At the r²SCAN on r²SCAN+rVV10 geometries level, a surface O atom (bonded to 3 Hf, and to Hf of the adsorbate; 1.3 Å below the adsorbate-free surface's top heavy atom) beside the adsorbed product of the step O-Hf(NEt2)3* + H2O → O-Hf(NEt2)2(OH)* + HNEt2 (earlier: Hf(NEt2)4 binds at O-H and loses NEt2 as HNEt2) on hydroxylated monoclinic HfO2(-111), with 2.3 terminal OH and 2.3 bridging OH per nm² (coverage 0.76 per nm²) (remark: the product may have lower forms) shows a Bader effective charge of oxygen in the ground state of -1.36 e and a final-state partial charge on O from Bader analysis, including the charge of the core hole of -0.83 e. According to HSE06 on r²SCAN geometries, an O atom (bonded to 1 In and 3 Zn; 3.36 Å from the defect) at an O vacancy (charge 0; the missing O was bonded to 1 In and 3 Zn; nearest metals Zn at 1.7 Å, Zn at 1.8 Å, In at 2.0 Å, Zn at 2.4 Å and In at 3.3 Å) in amorphous In-Zn-O with In:Zn = 1:3 (remark: such values missed their lab check; a learned potential made the glass) has a ¹⁷O quadrupolar coupling constant C_Q of -2.65 MHz. At the binary-encounter-Bethe (BEB) theory on Hartree-Fock orbitals with an ωB97M-V threshold level, gaseous Pt(CO)3(PH3) (name: tricarbonyl(phosphine)platinum) (remark: not checked against measurements; Hartree-Fock's electronic state may differ from DFT's) shows a kiz (Maxwellian, Te = 2 eV) of 5.4e-16 m³/s, a kiz (Maxwellian, Te = 3 eV) of 3.7e-15 m³/s, a kiz (Maxwellian, Te = 5 eV) of 2.2e-14 m³/s and a kiz (Maxwellian, Te = 10 eV) of 1.1e-13 m³/s. According to r²SCAN + transition-state theory with a kT/h prefactor, a Si dangling bond (backed by two Si and one Ge, a centre of the Pb family) near the interface of SiO2 on Si0.75Ge0.25(001) coherently strained to Si (0.9 Å into the Si0.75Ge0.25 from interface 1, total charge +1, reaction: Si-H + H in a bond of the channel → bare Si + H2) (remark: one path at one site in one model; the reactants have a lower arrangement; a lower spin state wasn't relaxed; the same calculation in HSE06 missed its lab check) has a log10 of the zero-point-energy-corrected forward reaction frequency in Hz (s⁻¹) at 125 °C of 2.3 and a log10 of the zero-point-energy-corrected forward reaction frequency in Hz (s⁻¹) at 400 °C of 6.9.